A surface Co atom (bonded to H and 7 Si, and to B of the adsorbate; 0.4 Å below the adsorbate-free surface's top heavy atom) beside intact adsorbed BH3 on uncovered (111) face of CoSi$_{2}$ with a terminal silicon–cobalt–silicon trilayer (adsorption density 0.91 nm⁻²) was studied in r²SCAN+rVV10, where its Co–H bond length equals 1.58 angstrom, its shortest Co–Si bond length equals 2.28 angstrom, its longest Co-Si bond distance equals 2.45 angstrom and its substrate–adsorbate bond distance d(Co–B) equals 2.29 angstrom.
Within r²SCAN+rVV10//rev-vdW-DF2, MoOCl$_{4}$* → MoCl$_{4}$* + O* on Mo(110) precovered with 5.3 CO/nm² (surface cell area 1.12 nm²) (remark: the same calculation in rev-vdW-DF2 missed its lab check on clean surfaces' barriers; a pose with a barely broken bond is lower; an adsorbed state may be short-lived; it may split as it lands; the saddle has no imaginary mode on a rigid slab; the layer rearranges into a higher form than its reference, and a lower one may exist; further bonds break past the saddle) is found to have a reaction barrier measured from the adsorbed reactant of 0.03 eV.
Within DD-r²SCAN, a pair made of a gallium-on-zinc antisite defect and an oxygen self-interstitial in monoclinic GaInO$_{4}$Zn (#10) (ordered-cation model, N↑ − N↓ equivalent to 1 μB at q = 0 and 0 μB at q = -1) (remark: one charge is never the lowest (negative U)) is found to have a (-/0) defect level above the top of the valence band of 2.29 eV and a (-/0) defect level below the bottom of the conduction band of 1.79 eV.
An O atom (bonded to 3 In and 1 Zn at 2.08 to 2.43 Å) in a-In–Ga–Zn–O with cation ratio In:Ga:Zn = 4:1:1 (pristine, quenched model 7) was studied in r²SCAN (remark: such values missed their lab check; a learned potential made the glass), where its ¹⁷O quadrupole coupling C_Q (eQV_zz/h) equals -3.97 MHz and its electric field gradient asymmetry parameter equals 0.71.
Iron at the magnesium position in periclase (MgO) (charge +2, spin 2, about D4h symmetry, nucleus: O with 1 Fe at 2.09 Å and 5 Mg at 2.11 to 2.16 Å, 2.09 Å from the atom with the most spin, mean of 2 alike) was studied in DD-PBE0 on HSE06 geometries, where its isotropic part of the ¹⁷O hyperfine tensor equals -14.5 MHz, its ¹⁷O dipolar hyperfine coupling T (A∥ = a$_{iso}$ + 2T) equals -4.57 MHz, its C$_{Q}$(¹⁷O) equals -2.03 MHz and its net spin within the atom's Voronoi cell equals 0.129 electrons.
the F-43m phase of BAs with Te-for-As substitution at 3.12% of the As positions (doping level 1.1×10²¹ cm⁻³) (neutral dopants arranged periodically, fixed undoped r2SCAN cell, without spin-orbit interaction) was studied in TASK on r²SCAN geometries (remark: not checked against measurements), where its E$_{F}$ − E$_{C}$ (rigid-band approximation, undoped host at the same electron concentration) equals 0.313 eV and its D(E$_{F}$) for rigid bands of the pure host at matched electron density equals 6.2e+21 per eV per cm³.
Within DD-PBE0 on r²SCAN geometries, amorphous As$_{2}$Se$_{3}$ with one added Co atom (charge q = +1, average of all cells) (remark: the same calculation in r2SCAN missed its lab check; a learned potential made the glass; the guest binds to a flaw of the glass in some cells; a lower path may be missing) is found to have a migration energy barrier to a distance of 10 Å, referenced to the lowest site of 1.21 eV.
Within DD-r²SCAN, sodium at the aluminum position in wurtzite AlN (spin-polarized, total moment 3 μB at charge state +1 and 2 μB at charge state 0) (remark: the spin is unsure) is found to have a (0/+) defect level above the top of the valence band of 1.42 eV and a (0/+) defect level below the bottom of the conduction band of 5.23 eV.
The band of the antisymmetric N-C stretch of CH bonded to two C and N (mixed with the rock of CH3 bonded to C; one mode per cell) at the reacting site after the step SiH3(NiPr2) → SiH3* + NiPr2* on clean Ru(0001) surface (cell area 1.0 nm²) was studied in rev-vdW-DF2 (remark: not checked against measurements; the product may have lower forms), where its IR intensity per cell from the dynamic dipole normal to the surface equals 0.0 km/mol.
A pair made of lanthanum at the zirconium position and an oxygen vacancy in zircon (O$_{4}$SiZr) (charge -2, spin 1/2, about Cs symmetry, nucleus: O with 1 Si at 1.69 Å and 2 Zr at 2.11 to 2.32 Å, 2.32 Å from the atom with the most spin) was studied in r²SCAN on HSE06 geometries, where its C$_{Q}$(¹⁷O) equals -2.30 MHz and its net spin within the atom's Voronoi cell equals 0.006 electrons.
A Ga atom (with a share of the trapped electrons; neighbours O at 1.91, 1.92, 2.10 and 2.17 Å; nearest metal Ga at 2.40 Å; 4.66 Å from the defect) at interstitial H (charge -1; as a hydroxyl; nearest metals Ga at 2.3 Å, Ga at 2.4 Å, Ga at 2.4 Å, Zn at 2.7 Å and Ga at 3.1 Å) in amorphous ternary oxide containing gallium and zinc in a mole ratio of 5 to 1 was studied in r²SCAN (remark: a learned potential made the glass; metals trap two of the electrons; includes a lasting rearrangement of the glass), where its change in s-orbital occupation in the atomic sphere relative to the same atom in the defect-free structure equals 0.08.
the reaction Zr(CH3O)* → Zr* + CH3O* on Al-terminated D023-ZrAl3(110) was studied in harmonic transition-state theory on r²SCAN+rVV10//rev-vdW-DF2 (remark: the same calculation in rev-vdW-DF2 missed its lab check on barriers), where its log10 k$_{fwd}$ (s⁻¹) at 200 °C equals -3.9, its log10 k$_{fwd}$ (s⁻¹) at 300 °C equals -1.1, its log10 k$_{fwd}$ (s⁻¹) at 400 °C equals 0.8 and its log10 of the backward rate constant in site⁻¹ s⁻¹ at 300 °C and unit coverages equals 3.7.